crystal, space group, case, method, variation of reflectance R with polarisation at 1064 nm [points]
Mg2 N5 Zr3, No. 12, -, r2SCAN+rVV10, 64
Cu4 S1 Se3, No. 194, "wavelength: 1064, thickness: 10", r2SCAN+rVV10, 45
C4 Si3, No. 55, -, r2SCAN+rVV10, 50
C4 K3 S1, No. 156, -, r2SCAN+rVV10, 47
Tm5As2S4, P2/m, "wavelength: 1064, thickness: 10", r²SCAN, 36